First-principles data

[transition-state theory on r²SCAN+rVV10] W(110), with half a layer of O in threefold hollows (2×1), HfCl4 adsorbed on a full inhibitor layer of (dimethylamino)trimethylsilane (bound by SiMe3(NMe2) → SiC3H9* + C2H6N*; 1.2 per nm²), less one molecule per cell,, 1.70 nm² cell (remark: not checked against measurements; with estimated vibrations): activation energy for molecular desorption from the Arrhenius equation at 250 °C = 2.15 eV, log₁₀ of the Arrhenius prefactor for desorption of the intact molecule, in s⁻¹, at 250 °C = 17.2, log10 of the molecular desorption rate constant in s⁻¹ at 150 °C = -8.4, log10 of the molecular desorption rate constant in s⁻¹ at 250 °C = -3.5, log10 of the molecular desorption rate constant in s⁻¹ at 350 °C = -0.1
[transition-state theory on r²SCAN+rVV10] non-crystalline HfO2 with 6.7 surface OH groups per square nanometer, HfCl4 adsorbed on a full inhibitor layer of FC6H4NH2 (bound by FC6H4NH2 + OH* → C6H5NF* + H2O; 3.3 per nm²), slab cell with a surface area of 1.19 nm² (remark: not checked against measurements; it binds more strongly between the inhibitors; one patch of a glass that a learned potential made; rates may be too high at low temperature; with estimated vibrations): activation energy for molecular desorption from the Arrhenius equation at 250 °C = 0.74 eV, log₁₀ of the Arrhenius prefactor for desorption of the intact molecule, in s⁻¹, at 250 °C = 18.2, log10 of the molecular desorption rate constant in s⁻¹ at 150 °C = 9.3, log10 of the molecular desorption rate constant in s⁻¹ at 250 °C = 11.0, log10 of the molecular desorption rate constant in s⁻¹ at 350 °C = 12.2
[r²SCAN+rVV10] bare Cu(111) surface, HfCl4 adsorbed on a full inhibitor layer of benzoic acid (bound by PhCOOH → C7H5O2* + ½ H2; 5.4 per nm²), less one molecule per cell,, slab cell with a surface area of 1.48 nm² (remark: not checked against measurements): molecular ΔE_ads (negative for binding) = -0.37 eV
[transition-state theory on rev-vdW-DF2//r²SCAN+rVV10] bare Ru(0001) surface, reaction Ru(EtCp)2 → C14H17Ru* + H* (by C-H scission; Ru(EtCp)2 = bis(ethylcyclopentadienyl)ruthenium) at a full inhibitor layer of FC6H4NH2 (bound by FC6H4NH2 → C6H5NF* + ½ H2; 2.5 per nm²), less one molecule per cell,, at a gas pressure of 10 Pa, in a 1.57 nm² simulation cell (remark: not checked against measurements; with estimated vibrations): Arrhenius activation energy at 250 °C, relative to the adsorbed state = 0.37 eV, decadic logarithm of the rate coefficient in s⁻¹ for reaction out of the adsorbed state at 250 °C = 9.3, base-10 logarithm of the reverse rate coefficient in s⁻¹ at 250 °C = 7.5, log10 of the probability of reaction per gas-surface collision at 250 °C = -1.7
[rev-vdW-DF2//r²SCAN+rVV10] bare TiN(100), reaction [CH3O3S]* + Ru(tmm)(CO)3 → [CH3O3S]Ru(tmm)(CO)2* + CO (Ru(tmm)(CO)3 = tricarbonyl(trimethylenemethane)ruthenium) at a full inhibitor layer of methanesulfonic acid (bound by MeSO3H → CH3SO3* + ½ H2; 5.6 per nm²), less one molecule per cell,, 1.78 nm² cell (remark: not checked against measurements): reaction energy including product desorption, relative to the separated reactants = 1.09 eV
[r²SCAN+rVV10] θ-TaN(0001) with a complete NH layer occupying the sites of the next N layer, reaction N-H* + Hf(NMe2)4 → N-Hf(NMe2)3* + HNMe2 (Hf(NMe2)4 = tetrakis(dimethylamido)hafnium), slab cell with a surface area of 0.89 nm² (remark: not checked against measurements): ΔE, separated reactants → separated products, annealed surface = -1.38 eV
[optB88-vdW//r²SCAN+rVV10] non-crystalline SiO2 with 4.1 surface OH groups per square nanometer, reaction O-[C3H9Si]* + GaMe3 → O-GaMe2* + [C3H9Si]Me (GaMe3 = trimethylgallium) at a full inhibitor layer of (dimethylamino)trimethylsilane (bound by SiMe3(NMe2) + H* → SiC3H9* + C2H7N; 2.8 per nm²), less one molecule per cell,, slab cell with a surface area of 1.45 nm² (remark: not checked against measurements; includes a rearrangement of the surface; one patch of a glass that a learned potential made; the slab has a lower form): energy change of reaction from isolated reactants to adsorbed products = -0.25 eV, reaction energy including product desorption, relative to the separated reactants = 0.17 eV
[rev-vdW-DF2//r²SCAN+rVV10] non-crystalline Al2O3 with 7.2 surface OH groups per square nanometer, reaction O-[C4H12NSi]* + MoO2(acac)2 → O-MoO(acac)2(O[C4H12NSi])* (MoO2(acac)2 = bis(acetylacetonato)dioxomolybdenum) at a full inhibitor layer of bis(dimethylamino)dimethylsilane (bound by SiMe2(NMe2)2 + H* → SiC4H12N* + C2H7N; 1.8 per nm²), less one molecule per cell,, slab cell with a surface area of 1.11 nm² (remark: not checked against measurements; one patch of a glass that a learned potential made; the slab has a lower form): energy change of reaction from isolated reactants to adsorbed products = -0.83 eV
[r²SCAN+rVV10] non-crystalline Ta2O5 with 4.7 surface OH groups per square nanometer, reaction [C4H10O3P]* + Ru(tmm)(CO)3 → [C4H10O3P]Ru(tmm)(CO)2* + CO (Ru(tmm)(CO)3 = tricarbonyl(trimethylenemethane)ruthenium) at a full inhibitor layer of butylphosphonic acid (bound by BuPO3H2 + OH* → PC4H10O3* + H2O; 4.7 per nm²), less one molecule per cell,, slab cell with a surface area of 1.27 nm² (remark: an unconfirmed saddle; one patch of a glass that a learned potential made; the reference layer relaxed to a lower form; the slab has a lower form): transition-state Bader charge of the reacting O atom = -1.53 e, transition-state Bader charge of the reacting Ru atom = 0.91 e, transition-state Bader charge of the reacting C atom = 1.11 e
[rev-vdW-DF2//r²SCAN+rVV10] hydroxylated rutile SnO2 (110) slab with 4.7 terminal OH/nm² and 4.7 bridging OH/nm², reaction O-H* + RuO4 → O-RuO3(OH)*, slab cell with a surface area of 1.29 nm² (remark: not checked against measurements; includes a surface proton's move; sensitive to the slab's thickness; the product is barely a minimum): energy change of reaction from isolated reactants to adsorbed products = 0.72 eV
[HSE06-D3(BJ)//r²SCAN+rVV10] amorphous WO3 slab with a surface OH density of 4.1 per nm², modeling the native oxide on tungsten, reaction MoCl5 → MoCl4* + Cl* at a full inhibitor layer of butylphosphonic acid (bound by BuPO3H2 + OH* → PC4H10O3* + H2O; 1.4 per nm²), slab cell with a surface area of 1.46 nm² (remark: not checked against measurements; from a constrained structure, not a true saddle; one patch of a glass that a learned potential made; the top may be a constrained point on the way into the layer): ΔE_TS (vs. separated reactants) = -0.42 eV, change in transition-state energy on inhibition, inhibited minus uninhibited, most favourable site on each surface = 0.53 eV
[rev-vdW-DF2//r²SCAN+rVV10] Ru(0001) surface covered by disordered RuO2 with 3.8 OH/nm² (Ru native-oxide model), reaction Ru(chd)(CO)3 → Ru(chd)(CO)2* + CO* (Ru(chd)(CO)3 = tricarbonyl(1,3-cyclohexadiene)ruthenium), slab cell with a surface area of 1.57 nm² (remark: r2SCAN+rVV10 missed its lab check on barriers; its electronic state is in doubt; one patch of a glass that a learned potential made): ΔE_TS (vs. separated reactants) = 0.13 eV
[RPBE//r²SCAN+rVV10] bare NiAl(110), tetrakis(tert-butoxo)hafnium adsorbed, 0.92 nm² cell (remark: not checked against measurements; crowded by its periodic images): molecular ΔE_ads (negative for binding) = 2.53 eV
[transition-state theory on optB88-vdW//r²SCAN+rVV10] bare Mo(110), reaction [C4H10O3P]* + Mo(PhEt)2 → [C4H10O3P]Mo(PhEt)* + PhEt (Mo(PhEt)2 = bis(ethylbenzene)molybdenum) at a full inhibitor layer of butylphosphonic acid (bound by BuPO3H2 → PC4H10O3* + ½ H2; 5.9 per nm²), less one molecule per cell,, 1.54 nm² cell, gas at 10 Pa (remark: not checked against measurements; from a constrained structure, not a true saddle; its electronic state is in doubt; the reference layer relaxed to a lower form; with estimated vibrations): decadic logarithm of the rate coefficient in s⁻¹ for reaction out of the adsorbed state at 250 °C = -36.4
[transition-state theory on r²SCAN+rVV10] amorphous MoO3 with 4.1 OH per nm² (a model of molybdenum's native oxide), carrying the product of Ru(dmbd)(CO)3 → Ru(dmbd)(CO)2* + CO, reaction Ru(dmbd)(CO)2* + H2 → Ru(dmbd)(CO)2(H2) (which leaves the surface), at a gas pressure of 10 Pa, in a 1.46 nm² simulation cell (remark: not checked against measurements; a structure isn't fully relaxed; its electronic state is in doubt; one patch of a glass that a learned potential made; the precursor's own reaction is doubtful): E_a,des of the gaseous product at 250 °C (Arrhenius) = 0.99 eV, log10 of the frequency factor for desorption of the gaseous product in s⁻¹ at 250 °C = 16.5, log10 of the desorption rate constant of the gaseous product in s⁻¹ at 250 °C = 7.0
[r²SCAN+rVV10] amorphous Si3N4 with 4.3 F and 4.3 NH per nm², reaction N-H* + RuCp2 → N-Ru(C5H5)* + CpH (RuCp2 = bis(cyclopentadienyl)ruthenium), 1.16 nm² cell (remark: this method missed its lab check on barriers; a higher saddle may lie on the way; its edge-sharing tetrahedra may be unusually reactive; one patch of a glass that a learned potential made; the slab has a lower form): energy barrier with respect to the adsorbed state = 2.50 eV, ΔE_TS (vs. separated reactants) = 1.83 eV
[transition-state theory on r²SCAN+rVV10] bare Co(0001) surface, H2 adsorbed on a full inhibitor layer of ethanol (bound by EtOH → C2H5O* + ½ H2; 5.4 per nm²), at a gas pressure of 10 Pa, in a 1.47 nm² simulation cell (remark: this method missed its lab check on layers' densities and losses; a bond of the adsorbed molecule is much longer than in the gas): common logarithm of the fraction of sites occupied by the intact molecule at equilibrium at 250 °C, disregarding reactions = -10.0
[transition-state theory on r²SCAN+rVV10] wurtzite-type CoO(0001) surface with a bridging OH coverage of 5.7 nm⁻² (model of the native oxide of Co), reaction Ru(PhEt)(Et-chd) → Ru(PhEt)* + Et-chd (Ru(PhEt)(Et-chd) = (1-ethyl-1,4-cyclohexadiene)(ethylbenzene)ruthenium), at a gas pressure of 10 Pa, in a 1.40 nm² simulation cell (remark: this method missed its lab check on sticking probabilities; a lower path may exist; crowded by its periodic images): Arrhenius activation energy at 250 °C, relative to the adsorbed state = 1.33 eV, log₁₀ of the Arrhenius prefactor for the surface reaction starting from the adsorbed state, in s⁻¹, at 250 °C = 13.7, decadic logarithm of the rate coefficient in s⁻¹ for reaction out of the adsorbed state at 250 °C = 0.9
[rev-vdW-DF2//r²SCAN+rVV10] Si(100)-(2×1), with one H on each dimer atom, reaction Si-H* + Hf(OiPr)4 → Si-Hf(OiPr)3* + iPrOH (Hf(OiPr)4 = tetraisopropoxohafnium), 2.36 nm² cell (remark: r2SCAN+rVV10 missed its lab check on barriers): energy barrier with respect to the adsorbed state = 1.06 eV, ΔE_TS (vs. separated reactants) = 0.33 eV
[rev-vdW-DF2//r²SCAN+rVV10] bare Rh(111) surface, reaction Hf(NMe2)4 → Hf(NMe2)3* + NMe2* (Hf(NMe2)4 = tetrakis(dimethylamido)hafnium) at a full inhibitor layer of aniline (bound by aniline → C6H6N* + ½ H2; 3.0 per nm²), slab cell with a surface area of 0.99 nm² (remark: not checked against measurements; its electronic state is in doubt; r2SCAN+rVV10's magnetism here may be an artefact; the inhibitors move aside, over an unknown barrier): energy change of reaction from isolated reactants to adsorbed products = -0.19 eV
[transition-state theory on r²SCAN+rVV10] bare Pt(111) surface, reaction C6H15O3Si* + H2 → Si(nPr)(OMe)3 + H* at a full inhibitor layer of trimethoxy(propyl)silane (bound by Si(nPr)(OMe)3 → SiC6H15O3* + ½ H2; 1.8 per nm²), at a gas pressure of 10 Pa, in a 1.67 nm² simulation cell (remark: this method missed its lab check on layers' densities and losses; the saddle may be that of another motion): Arrhenius activation energy at 250 °C, relative to the adsorbed state = 0.19 eV, log₁₀ of the Arrhenius prefactor for the surface reaction starting from the adsorbed state, in s⁻¹, at 250 °C = 11.7, decadic logarithm of the rate coefficient in s⁻¹ for reaction out of the adsorbed state at 250 °C = 9.9, base-10 logarithm of the reverse rate coefficient in s⁻¹ at 250 °C = 3.5, log10 of the probability of reaction per gas-surface collision at 250 °C = -3.5